With r²SCAN+rVV10, we obtain for the reaction Si-Si + HF → Si-F + H-Si of one molecule with one Si-Si bond in amorphous SiOₓ with x = 1.75 (modelled as Si40O70) (at one 2.32 Å bond picked as typical, with the attacked Si bonded to 3 O and 1 Si, and the leaving Si to 3 O and 1 Si at angles of 104°, 114° and 115° to the bond) (remark: not checked against measurements; the glass is a bond-switching model) an energy of the molecular precursor state relative to the gas-phase molecule plus the empty glass of -0.54 eV.

With r²SCAN on r²SCAN+rVV10 geometries, we obtain for the reaction B-O + HF → B-F + H-O of one molecule with one B-O bond in borophosphosilicate glass with three B and two P to 14 Si (modelled as Si28B6P4O75) (at one 1.35 Å bond picked as typical, with the attacked B bonded to 3 O, and the leaving O to 1 B and 1 Si at an angle of 142° to the bond) (remark: not checked against measurements; the glass is a bond-switching model) an energy of the molecular precursor state relative to the gas-phase molecule plus the empty glass of -0.33 eV.

Calculations on the reaction Si-C + H2 → Si-H + H-C of one molecule with one Si-C bond in carbon-bridged OSG (SiCOH) with bridging CH$_2$:O = 1:3 (model Si$_{32}$C$_{16}$O$_{48}$H$_{32}$) (for one representative 1.87 Å Si–C bond, attacked Si coordinated by 1 O and 3 C, leaving C by 2 H and 2 Si, at 109°, 110° and 116° to the breaking bond) with r²SCAN on r²SCAN+rVV10 geometries (remark: not checked against measurements; the glass is a bond-switching model) yield an energy of the molecular precursor state relative to the gas-phase molecule plus the empty glass of 0.00 eV.

With r²SCAN+rVV10, we obtain for the reaction Si-H + HF → Si-F + H2 of one molecule with one Si-H bond in Si$_{44}$N$_{62}$H$_{26}$ model of a-SiN:H with 20% hydrogen content (attack at Si with bonds of 1.48 Å to H and 1.69, 1.72 and 1.78 Å to N, leaving H attached to 1 Si, at one 1.48 Å bond selected for a low-energy TS) (remark: not checked against measurements; the glass is a bond-switching model) an energy of the molecular precursor state relative to the gas-phase molecule plus the empty glass of -0.87 eV.